First-principles data

compound	space group	system	theory	remark	HSE06 migration energy for vacancy-mediated O diffusion along the most favorable pathway [eV]
GaNdO3	Pnma, #62	-	HSE06 (on a learned potential's structures, which DFT didn't relax again where its forces were small, with any size correction from that potential's own relaxations, and in HSE06's lattice)	here with no correction for the supercell's size	0.40
orthorhombic TiCaO3	Pnma, #62	ion: O, by: vacancy, directions: 1	a search for hops corrected in HSE06 (with a learned potential, which alone relaxed some or all structures)	here with no correction for the supercell's size	0.31